[PBE+D3(BJ)] TiSeS in P-3m1, +0.8% uniaxial strain along [11-20]: mean transverse strain ε_trans = -0.148 %
[PBEsol] wurtzite magnesium telluride in P63mc, +2% uniaxial strain along [1-100]: mean transverse strain ε_trans = -0.712 %
[r2SCAN] titanium(IV) oxide in P3221, -1.6% uniaxial strain along [1-100]: mean transverse strain ε_trans = 0.588 %
[PBEsol] In2BAs3 in P3m1, +0.5% uniaxial strain along [0001]: mean transverse strain ε_trans = -0.148 %